First-principles data

With HSE06, we obtain for a (001)-oriented film of Zr3As2 (zirconium arsenide) (thickness ~10 Å, Hf replacing the outermost Zr atoms) a vacuum work function of 4.05 eV.
With vdW-DF2, we obtain for the (100) surface plane of Y-Pd-Au compound YPd3Au4 (I4/mmm) (d_slab = 10.2 Å) a vacuum work function of 4.53 eV.
Calculations on the Mn-Co compound Mn4Co3 (R-3) with mBEEF yield a density of electronic states g(E) within roughly 0.4 eV on either side of the Fermi level of 0.821 states/eV per atom, a spin polarisation in the vicinity of the Fermi level of 41.76 % and a maximum local spin moment of 3.691 μB.
With r2SCAN+D3(BJ), we obtain for an ultrathin sheet of MoS3SeW (Pmc2_1) (layer count 3) (remark: doubtful) an electron affinity (EA) of 5.01 eV.
Calculations on the Li-Ni-In compound Li2NiIn (F-43m) with r2SCAN+rVV10 (remark: doubtful: it includes the strain energy of another functional's geometry) yield a formation energy from the elements of -0.20 eV atom⁻¹.
With HSE06, we obtain for the (100) surface plane of SrV3O8 (strontium vanadium oxide) (C2/m) (d_slab = 12.9 Å) a maximum local spin moment of 0.823 μB.
Calculations on the Hf-W-Ga compound Hf2WGa2 (P4/mbm) with SevenNet-l3i5 (machine-learned potential) yield an isotropic shear modulus μ (Hill approximation) of 48.37 GPa, a Young's modulus (Voigt–Reuss–Hill average) of 132.1 GPa, an elastic stiffness c11 of 235.9 GPa, an elastic stiffness c12 of 138.3 GPa, an elastic stiffness c13 of 139.3 GPa and an elastic stiffness c33 of 182.6 GPa.
Calculations on V4Co5Pd (Cm) with PET-OMat-S (machine-learned potential) yield a volume per atom of 12.0 Å³ per atom.
Calculations on an ultrathin sheet of HfTiPt2Se8 (hafnium titanium platinum selenide) (C2) (layer count 2) with HISS (remark: doubtful: the k-points may have missed a band edge, or a crossing of bands) yield a calculated bandgap energy of 1.51 eV.
Calculations on the (001) surface plane of CuS2Sb (C2/c) (d_slab = 10.6 Å) with MS-B86bl yield an ionisation energy of 4.67 eV. Experimentally, CuS2Sb (Pnma) has an ionisation energy of 4.98 eV (surface cleaned in vacuo, no thermal treatment, Sb- and S-rich surface, XPS).
With PBEsol, we obtain for V_Ag[0] in Ni2AgTe3 (nickel silver telluride) (P-3m1) (36-atom host supercell) a density of electronic states g(E) within roughly 0.4 eV on either side of the Fermi level of 0.428 states/eV per atom.
Calculations on the (11-20) surface plane of Li2TiN2 (lithium titanium nitride) (P-3m1) (d_slab = 4.6 Å) with GW (G0W0 from r2SCAN) yield a calculated direct band gap of 2.834 eV.
With mBEEF, we obtain for a sheet of Hf4ZrS5Se5 (Cm) (2 layers) (remark: doubtful) an electron affinity (EA) of 5.19 eV.
With HISS, we obtain for Cu_Al[0] in Zr-Cu-Al compound ZrCuAl2 (C2/m) (36-atom host supercell) a density of electronic states g(E) within roughly 0.4 eV on either side of the Fermi level of 0.280 states/eV per atom.
With r²SCAN, we obtain for Mn3Co2Te6 (manganese cobalt telluride) (R-3) a density of electronic states g(E) within roughly 0.4 eV on either side of the Fermi level of 0.368 states/eV per atom, a spin polarisation in the vicinity of the Fermi level of 66.78 % and a maximum local spin moment of 4.273 μB.
With HSEsol, we obtain for BrCdClFK (Pm) a calculated bandgap energy of 4.50 eV.
Calculations on V_Pt[0] (site 3 of 3) in Pt-Ni-Cu compound Pt5NiCu6 (Immm) (36 atoms per supercell, pure elements as reference) with LDA (remark: doubtful: it includes the strain energy of another functional's geometry) yield a defect formation enthalpy ΔHf of 1.97 eV.
With HISS, we obtain for the (110) surface plane of Ca-Pd-Au compound Ca5Pd4Au (P4/mmm) (d_slab = 9.9 Å) a calculated bandgap energy of 0.00 eV.
Calculations on Cu_Zn in orthorhombic perovskite GeO3Zn (sublattice concentration 1/8) with PBEsol yield a ΔE_sub of 2.35 eV.
With PBEsol, we obtain for a neutral As vacancy (site 3 of 4) in Ga4Al3P3As4 (R3m) (42-atom cell) (remark: doubtful: it relaxed to a cell whose proportions differ from the given one's by over 8%) a calculated widest DOS gap near the Fermi level EF of 0.421 eV and a calculated electronic gap between occupied and empty levels of 0.000 eV.
With WC, we obtain for the (100) surface plane of LaOsGe3 (lanthanum osmium germanide) (I4mm) (d_slab = 4.4 Å) a vacuum work function of 3.98 eV.
With Hartree-Fock, we obtain for Sb_Cu in CuMoO4-III (sublattice concentration 1/4) (remark: not the ground state) a calculated widest DOS gap near the Fermi level EF of 8.731 eV and a calculated electronic gap between occupied and empty levels of 8.731 eV.
Calculations on N_O (site 2 of 2) in jimboite (B2Mn3O6) (sublattice concentration 1/24) with r2SCAN+rVV10 (remark: not the ground state; doubtful) yield a calculated widest DOS gap near the Fermi level EF of 1.105 eV.
Calculations on a neutral Ru-on-Hf antisite in Hf2MoRu (P4/mmm) (32-atom cell, from the pure elements) with MACE-MPA-0 (machine-learned potential) yield a defect formation enthalpy ΔHf of 1.58 eV.